| Formula | Symmetry | Functional | Remark | Mixing enthalpy with respect to P4/mmm CrCoPt₂ and P4/mmm CrCoNi₂ [meV/atom] |
|---|---|---|---|---|
| CrCoNiPt | Pmmm | r²SCAN | doubtful | -8.034 |